First-principles data

Q: What does DFT-HSE06 give for Pd on Sb's site in BiSbTe3 (P2/m) (an ordered alloy) (remark: an unsure finite-size correction; spin-orbit coupling matters here, and is left out; less sure for a partly filled d or f shell; a charge may not be stable; this method missed its lab check)?
A: The (1−/3−) CTL above the VBM is 0.46 eV and the (1−/3−) CTL below the CBM is 0.17 eV.

Task: estimate the DD-PBE0 on HSE06 geometries result for Ti on Ge's site in alpha-quartz GeO2 (P3121) (charge +1, spin 1/2, about C1 symmetry, nucleus: Ge with 4 O at 1.73 to 1.76 Å, 4.22 Å from the atom with the most spin) (remark: a lower, rearranged state exists).
Answer: nuclear quadrupole coupling constant CQ of ⁷³Ge -19.7 MHz and N↑ − N↓ in the atom's Voronoi cell 0.000 electrons

Q: What does RPBE//r²SCAN+rVV10 give for the reaction Cu* + Cl* + HNMe2(g) → Cu vacancy + Cu(NMe2)(g) + HCl(g) at a top Cu atom (originally bonded to 3 Cl) on (110) surface of CuCl (lateral cell area of 1.60 nm²) (remark: r2SCAN+rVV10 missed its lab check on which materials etch; the whole slab distorted, so it may not be the real surface)?
A: The overall reaction energy, normalized per atom removed is 2.96 eV.

Task: estimate the DLPNO-CCSD(T)/CBS//B3LYP-D4 plus ωB97M-V/SMD solvation result for the aqueous oxidation of the Si-P bond of SiH2(OH)-PH2 (a cluster model of phosphorus-doped silicon) by H2O2 with F⁻ (3 further explicit waters, etchant at 1 mol/L, its parts already together, multistep oxidation) (remark: this method missed its lab check; the change with temperature is unreliable).
Answer: common logarithm of the transition-state theory (TST) rate per bond per second with 1 molar pre-associated etchant at 80 °C 1.2

Task: estimate the optB88-vdW//rev-vdW-DF2 result for the reaction SiH2Cl2* → SiH2Cl* + Cl* on Ni/Si-terminated NiSi(111) precovered with 1.7 CH2CHCH2 per nm² (1.16 nm² cell) (remark: the same calculation in rev-vdW-DF2 missed its lab check on clean surfaces' barriers; the saddle is mainly another motion than the bond's breaking; the clean surface's value is doubtful).
Answer: change in transition-state energy from the clean surface, with both energies relative to the gas -0.28 eV

Task: estimate the G0W0@ωB97X-D3(BJ)//ωB97X-D3(BJ) result for gaseous YBr3 (name: yttrium tribromide) (remark: not checked against measurements).
Answer: ionisation energy of occupied level 1, counted from the highest, degenerate levels grouped 10.7 eV, ionisation energy of occupied level 2, counted from the highest, degenerate levels grouped 11.1 eV, ionisation energy of occupied level 3, counted from the highest, degenerate levels grouped 11.7 eV, ionisation energy of occupied level 4, counted from the highest, degenerate levels grouped 12.3 eV, ionisation energy of occupied level 5, counted from the highest, degenerate levels grouped 23.3 eV and ionisation energy of occupied level 6, counted from the highest, degenerate levels grouped 34.2 eV

Task: estimate the rev-vdW-DF2 result for SiH2CH3 adsorbed on Si-terminated tetragonal MoSi2(112) precovered with 12.1 O per nm² (1.24 nm² cell) (remark: this method missed its lab check on clean surfaces; the surface itself rearranges; the layer has a lower arrangement that the search missed; may include a further rebuilding of the surface).
Answer: formation energy w.r.t. CH4(g) + SiH4(g) + H2(g) -0.02 eV and change in adsorbate binding energy from the clean surface (positive = weakened, negative = strengthened) 0.61 eV

Q: What does ωB97M-V/C-PCM//B3LYP-D4 give for the reaction of the HF2⁻ anion with SiF3–OSiH3 (model compound for SiO2) that cleaves the Si–O linkage in water (6 additional explicit water molecules, 1 M etchant, associative mechanism) (remark: this method missed its lab check; in ωB97M-V/SMD it lies below a neighboring minimum, so is no barrier from that side)?
A: The TS3 free energy referenced to the free reactants (H transfer, 25 °C) is -34.0 kJ mol⁻¹.

Q: What does r²SCAN+rVV10 give for the reaction O-H* + O-Ga(OH)2* → (O)2Ga(OH)* + H2O (condensation; following O-H* + GaMe3 → O-GaMe2* + CH4 and then O-GaMe2* + H2O → O-GaMe(OH)* + CH4 and then O-GaMe(OH)* + H2O → O-Ga(OH)2* + CH4; the grafted Ga is bonded to one O and one OH of the surface) on OH-terminated β-Ga2O3(010) with 5.8 terminal OH/nm² plus 5.8 bridging OH/nm² (1.37 nm² slab cell) (remark: not checked against measurements; a higher saddle may lie on the way; may be largely strain)?
A: The barrier height is 0.45 eV and the reverse barrier height with respect to the products in their adsorbed state is 0.04 eV.

Task: estimate the DFT-r2SCAN result for an In atom (bonded to 5 O; to 6 O without the defect; 2.48 Å from the defect) at an O vacancy (charge +2; the missing O was bonded to 3 In; nearest metals In at 2.3 Å, In at 2.4 Å, In at 2.5 Å, Zn at 3.2 Å and In at 3.4 Å) in amorphous multicomponent oxide with In, Ga and Zn cations in a mole ratio of 2:1:2 (remark: not checked against measurements; a learned potential made the glass; includes a lasting rearrangement of the glass; without the cell's charged background, about 0.2 eV higher per unit of positive charge; with the core hole its sign may differ).
Answer: In 1s BE shift (initial state only) vs. mean In BE of the defect-free film -0.05 eV and initial-state contribution to the In 1s binding energy shift, referenced to the same atom with no defect present 0.49 eV

Task: estimate the LAK on r²SCAN geometries result for an O atom (bonded to 1 In, 1 Ga and 1 Zn; 3.33 Å from the defect) at an O vacancy holding one H (charge -1; as H on metal; the missing O was bonded to 1 Ga and 2 Zn; nearest metals Zn at 1.6 Å, Ga at 1.7 Å, Zn at 2.1 Å, Zn at 3.2 Å and Ga at 3.3 Å) in amorphous multicomponent oxide with In, Ga and Zn cations in a mole ratio of 1:1:2 (remark: such values missed their lab check; a learned potential made the glass; it may ionize in a larger cell; metals trap two of the electrons, and in HSE06 such forms are almost never as stable as charge +1; the sign means little, as η is near 1).
Answer: oxygen-17 quadrupolar coupling C_Q -4.62 MHz

Q: What does DFT-HSE06 give for the Ca-Hf pair (Ca_Al–Hf_Al) in wurtzite AlN (P6_3mc) (charge +1, spin 1/2, about C1 symmetry, nucleus: N with 4 Al at 1.85 to 1.90 Å, 2.76 Å from the atom with the most spin)?
A: The ¹⁴N Fermi contact hyperfine constant is 4.50 MHz, the ¹⁴N dipolar HFCC A_dip (A∥ = A_iso + 2A_dip) is 3.79 MHz, the ¹⁴N quadrupole coupling constant e²qQ/h is -0.08 MHz, the N↑ − N↓ in the atom's Voronoi cell is 0.066 electrons, the local s-channel spin population (PAW-sphere projection) is 0.003 electrons and the net p-electron spin within the atom's projector augmented-wave sphere is 0.049 electrons.

Task: estimate the DFT-r2SCAN result for the F-F pair (F_O–F_O) in wurtzite BeO (ground-state structure at each charge state q) (remark: not checked against measurements).
Answer: (0/2−) CTL above the VBM 7.44 eV, d(ET − EV)/dp, 0/-2 level 29 meV/GPa and pressure derivative of the (0/-2) level depth below the conduction-band minimum 20 meV/GPa

Q: What does transition-state theory on rev-vdW-DF2//r²SCAN+rVV10 give for the reaction NMe2* → NMe* + CH3* (ligand's decomposition on a metal; following HNMe2 → NMe2* + H) on bare Cu(111) (0.88 nm² cell) (remark: not checked against measurements)?
A: The log10(k/s⁻¹) at 100 °C is -9.6, the log10(k/s⁻¹) at 200 °C is -4.8, the log10(k/s⁻¹) at 300 °C is -1.6 and the log10(k/s⁻¹) at 400 °C is 0.6.

Q: What does ωB97M-V//ωB97X-D3(BJ) give for the gas-phase ligand exchange BCl3 + Si(CH3)3(N(CH3)2) → BCl2N(CH3)2 + SiCl(CH3)3?
A: The Eckart tunnelling correction κ for the highest-energy TS at 100 °C is 0.96, the Eckart tunnelling correction κ for the highest-energy TS at 200 °C is 0.96, the Eckart tunnelling correction κ for the highest-energy TS at 300 °C is 0.97 and the Eckart tunnelling correction κ for the highest-energy TS at 400 °C is 0.97.

Task: estimate the DFT-PBEsol result for rutile TiO2 with 1 In_Ti and 1 Li_i per 16-f.u. cell (most stable of the configurations tested, unstressed P1 structure, axes as in ideal rutile with a ≤ b) (remark: the same calculation in PBEsol on the r2SCAN+rVV10 structure missed its lab check; the rutile cell can't hold a distortion that may lower it).
Answer: high-frequency dielectric constant along a 6.64, ε∞ (E ∥ b) 6.68 and ε^∞_cc 7.99

Q: What does DFT-r2SCAN give for an O atom (bonded to 2 In and 2 Zn; 3.63 Å from the defect) at interstitial H (charge +1; as a hydroxyl; nearest metals Zn at 2.5 Å, In at 2.6 Å, In at 2.7 Å, In at 3.1 Å and Zn at 3.1 Å) in a-InZnO (In:Zn = 2:1) (remark: such values missed their lab check; a learned potential made the glass; includes a lasting rearrangement of the glass; the sign means little, as η is near 1)?
A: The oxygen-17 quadrupolar coupling C_Q is 2.20 MHz and the asymmetry parameter η of the electric field gradient tensor is 0.99.

Task: estimate the r²SCAN+rVV10 result for the band of the symmetric Hf-Cl stretch of Cl bonded to Hf (mixed with the motion of the slab's own bonds; one mode per cell) at the reacting site after the step O-H* + O-HfCl3* → (O)2HfCl2* + HCl (earlier: HfCl4 binds at O-H and loses Cl as HCl) on Si(100)-2×1 saturated with one OH and one H per dimer (OH groups aligned on one side of the row) (lateral cell size 1.2 nm²) (remark: the product may have lower forms).
Answer: bond length averaged over the stretching bonds 2.333 Å and interatomic force constant along the bond axis, from the Cartesian Hessian 14.8 eV/Å²

Task: estimate the PBE0-D3(BJ) on r²SCAN+rVV10 geometries result for one Cl2 molecule in amorphous SiO2 with one OH group to six Si (modelled as Si36O75H6) (at one cell's lowest site, centred 2.95 Å from the nearest atom of the undisturbed glass, closest contact Cl to O 2.91 Å) (remark: not checked against measurements; the glass is a bond-switching model).
Answer: gas insertion energy E_ins (w.r.t. the free gas, negative for binding) -0.27 eV

Q: What does optB88-vdW//rev-vdW-DF2 give for the reaction Ti(CH3)Cp2* → Ti(CH3)(Cp)* + (Cp)* on Si/Ti-terminated Ti5Si3(0001) (remark: the same calculation in rev-vdW-DF2 missed its lab check; the program warned about an electronic state; an adsorbate's ring lies on the surface, and has nearly left its metal; an earlier saddle may be higher)?
A: The activation energy (Ea) relative to the adsorbed reactant state is 0.66 eV.

Q: What does PBEsol on r²SCAN+rVV10 geometries give for (Ba, Zr) co-substituted perovskite SrTiO3 (1 Ba on Sr sites and 1 Zr on Ti sites per 8 formula units) (one quasi-random cell, stress-free, space group R3, pseudocubic axes a ≤ b ≤ c) (remark: this method missed its lab check)?
A: The high-frequency dielectric constant along a is 5.81, the ε∞ (E ∥ b) is 5.81 and the ε^∞_cc is 5.81.

Task: estimate the HSE06 on r²SCAN geometries result for an O atom (bonded to 1 In, 1 Ga and 1 Zn; 3.99 Å from the defect) at interstitial H (charge +1; as a hydroxyl; nearest metals In at 2.5 Å, Ga at 2.6 Å, In at 2.7 Å, In at 2.7 Å and In at 2.7 Å) in amorphous In-Ga-Zn oxide (In:Ga:Zn = 3:1:1) (remark: such values missed their lab check; a learned potential made the glass).
Answer: oxygen-17 quadrupolar coupling C_Q 5.33 MHz

Q: What does PBEsol ΔSCF on r²SCAN+rVV10 geometries give for an S atom (bonded to C, and to 2 Mo of the surface) of intact adsorbed COS on Mo(110) (clean surface) (θ = 0.89 nm⁻²) (remark: not checked against measurements; partly dissociated, with a bond stretched by over 18%; at best metastable, as a reacted form is lower)?
A: The S 2p3/2 binding energy shift relative to S bonded to C in gas-phase COS (work function of the adsorbate-free surface added) is -3.89 eV.

Q: What does HISS give for the C-P pair (C_O–P_Si) in α-quartz SiO2 (P3_221) (total magnetic moment 1 μB for q = 0 and 0 μB for q = -1) (remark: such barriers missed their lab check, and real ones can be far lower)?
A: The ΔEb for electron capture, q = 0 (classical, from potential energy curves along the configuration coordinate) is 0.66 eV and the Marcus electron-capture barrier, q = 0 is 0.62 eV.